* Zn₂Mg₂KAsO₃ (Amm2): PBE (remark: doubtful: the cell and its end members may not have kept one structure) KZn₄AsO₃–KMg₄AsO₃ mixing energy (P6̄m2 endmembers as reference) -38.62 meV atom⁻¹